Calculated properties

When GaAl₃N₃As (#8) is calculated with LDA, the electronic density of states near the Fermi level (within about 0.2 eV) is 0.086 states/eV per atom.